Computed values

Crystal, System, Functional, Remark, Maxwellian-averaged ionization rate coefficient at an electron temperature of 2 eV [m³/s], Maxwellian-averaged ionization rate coefficient at an electron temperature of 3 eV [m³/s], Maxwellian-averaged ionization rate coefficient at an electron temperature of 5 eV [m³/s], Maxwellian-averaged ionization rate coefficient at an electron temperature of 10 eV [m³/s]
gaseous SF3Br, name: bromotrifluorosulfur, binary-encounter-Bethe (BEB) theory on Hartree-Fock orbitals with an ωB97M-V threshold, not checked against measurements, 9.5e-17, 9.7e-16, 7.7e-15, 4.7e-14
gaseous Si(CF3)2, name: bis(trifluoromethyl)silicon, binary-encounter-Bethe (BEB) theory on Hartree-Fock orbitals with an ωB97M-V threshold, not checked against measurements, 1.1e-16, 9.4e-16, 7.1e-15, 4.7e-14
gaseous SeOCl2, name: dichlorooxoselenium, binary-encounter-Bethe (BEB) theory on Hartree-Fock orbitals with an ωB97M-V threshold, not checked against measurements, 1.2e-16, 1.3e-15, 1.1e-14, 6.3e-14
gaseous TiClBr3, name: tribromochlorotitanium, binary-encounter-Bethe (BEB) theory on Hartree-Fock orbitals with an ωB97M-V threshold, not checked against measurements; Hartree-Fock's electronic state may differ from DFT's, 3.1e-16, 3.1e-15, 2.3e-14, 1.2e-13